TiNbC2 [R3m]
functional: DFT (r2SCAN)
volume: 11 Å³/atom

CaGeSi [Imma, #74]
functional: hybrid DFT (HSE06)
volume: 20 Å³/atom

SrAg₂Te₂ [P-3m1, #164]
functional: evGW0@PBEsol
calculated band gap: 1.7 eV

MgZrRhZn [F-43m]
functional: DFT (r2SCAN)
lattice constant a: 6.458 Å
density: 6.998 g/cm³
mean distance to the nearest neighbour: 2.797 Å

Zr₂Nb₂VN₅ [P3m1, #156], at the lattice parameters of Ta₂Nb₂VN₅
functional: MS-PBEl
density of states within about 0.2 eV of the Fermi level: 0.333 states/eV per atom

HgP2 [Pna21], -0.75% uniaxial strain along [001]
functional: r2SCAN+D4+SOC
energy relative to the unstrained cell: 0.275 meV/atom
uniaxial stress, positive in tension: -0.521 GPa

ZnHf₄InC₂ [P-6m2, #187]
functional: DFT (r2SCAN)
density: 11.24 g/cm³
mean distance to the nearest neighbour: 2.460 Å
lattice constant a: 3.286 Å
lattice constant c: 14.50 Å
mean distance from the Zn site to its 12 nearest neighbours: 3.125 Å

La2Co4ZnGe3 [P-4m2]
functional: DFT (r2SCAN)
volume: 17 Å³/atom

Co5In [P-62m]
functional: SevenNet-0 (machine-learned potential)
lowest optical phonon at the zone centre (negative if imaginary): 105.3 cm⁻¹

InGa₃Te₃Se [P3m1, #156], (0001)-plane biaxial strain: -0.75%
functional: rVV10
volume: 31 Å³/atom

KTlPb₂Br₆ [R3, #146]
functional: hybrid DFT (HSE06)
energy of formation: -1.2 eV/atom

SrPtNi [Imma, #74]
functional: hybrid DFT (HSE06)
volume: 18 Å³/atom

NaHClF [Pmn2₁, #31]
functional: DFT (r2SCAN)
energy of formation: -1.9 eV/atom

Ag3AlGa2O6 [C2/m]
functional: evGW0@PBEsol
calculated band gap: 2.3 eV

Cs₂AsCl₅ [I4mm, #107]
functional: vdW-DF-cx
volume: 33 Å³/atom

MoW2N6 [C222]
functional: DFT (r2SCAN)
longest distance from Mo to its first shell of neighbours: 1.835 Å